{"formula": "NiPtCo4(110)", "sg": "Pmm2, No. 25", "case": "4.1 Å slab", "xc": "r²SCAN", "mean density of states in a window of roughly ±0.2 eV centred on E_F [states/eV per atom]": 0.913, "spin polarization P close to the Fermi level [%]": -62.86, "maximum atom-resolved spin moment [μ_B]": 2.130}
{"formula": "Zn4Ni3", "sg": "P6_3/m, No. 176", "case": "Al on the Zn site (Al(Zn)) (next to 9 Ni and 3 Zn), site fraction 1/16", "xc": "r2SCAN+SOC", "mean density of states in a window of roughly ±0.4 eV centred on E_F [states/eV per atom]": 0.487}
{"formula": "Al2MgSe4", "sg": "I-4, No. 82", "xc": "r²SCAN", "computed largest spacing between adjacent energy levels near the Fermi level [eV]": 3.390, "computed energy gap between occupied and unoccupied states [eV]": 3.390}
{"formula": "SnPtMg(10-10)", "sg": "P-62m, No. 189", "case": "4.3 Å slab", "xc": "HSE", "remark": "doubtful", "work function φ [eV]": 4.23}
{"formula": "Co6Ti4ScMg", "sg": "I4/mmm, No. 139", "xc": "r²SCAN", "theoretical density [g/cm³]": 6.197, "mean NN distance [angstrom]": 2.550, "a [angstrom]": 4.239, "cell length c [angstrom]": 18.32, "mean bond length at the Sc site for 14-fold coordination [angstrom]": 2.864, "mean bond length at the Mg site for 14-fold coordination [angstrom]": 2.855}
{"formula": "BaMgS2", "sg": "Pnma", "case": "(100) surface, 7.1 Å film", "xc": "HISS+SOC", "ionisation energy [eV]": 6.05}
{"formula": "CuNi7Co6", "sg": "P3m1, No. 156", "xc": "HSE", "remark": "doubtful: the cell isn't fully relaxed", "mean density of states in a window of roughly ±0.4 eV centred on E_F [states/eV per atom]": 0.402, "spin polarization P close to the Fermi level [%]": -44.54, "maximum atom-resolved spin moment [μ_B]": 2.141}
{"formula": "SrB2C2(100)", "sg": "I4/mcm, No. 140", "case": "10.8 Å slab", "xc": "PET-OMAD-S (machine-learned potential)", "surface formation energy [J m⁻²]": 2.30}
{"formula": "In2Sr6NF", "sg": "Fm-3m, No. 225", "case": "Sn on the In site (Sn(In)), site fraction 1/8", "xc": "rev-vdW-DF2", "remark": "doubtful", "mean density of states in a window of roughly ±0.4 eV centred on E_F [states/eV per atom]": 0.597}
{"formula": "monoclinic NiMnLa2O6(010)", "case": "5.4 Å slab", "xc": "HSE", "ionisation energy [eV]": 6.15}
{"formula": "manganese mononitride (MnN)", "sg": "I4/m, No. 87", "case": "(110) surface, 10.5 Å slab", "xc": "LDA", "remark": "doubtful: it includes the strain energy of another functional's geometry", "surface formation energy [J m⁻²]": 1.12}
{"formula": "Sr2O5I", "sg": "C2", "case": "(001) surface, 5.6 Å film", "xc": "BEEF-vdW", "work function φ [eV]": 3.83}
{"formula": "GaTaHfC(10-10)", "sg": "P-3m1, No. 164", "case": "13.7 Å slab", "xc": "GGA-PBEsol", "surface formation energy [J m⁻²]": 2.89}
{"formula": "Ga2Al2AsSb3", "sg": "Cm", "case": "neutral Ga-on-Sb antisite (site 6 of 6), 48-atom cell, from the pure elements", "xc": "LDA", "remark": "doubtful: it includes the strain energy of another functional's geometry", "defect formation energy [eV]": 1.96}
{"formula": "Au3Na2KC6", "sg": "C2/m, No. 12", "xc": "GGA-PBEsol", "ε_s": 8.8}
{"formula": "ScSbSe2Te", "sg": "Cm", "case": "sheet, 1 layer", "xc": "N12", "remark": "doubtful", "E_vac − E_CBM [eV]": 3.61}